Computed values

Calculations on AlH(iPr-amd) adsorbed on Al/Ni-terminated NiAl(110) (iPr-amd: N,N'-diisopropylacetamidinate) with rev-vdW-DF2 yield a r_max(C–N), adsorbate-internal bonds of 1.46 Å and a length of the Al–H bond in the adsorbed state of 1.88 Å.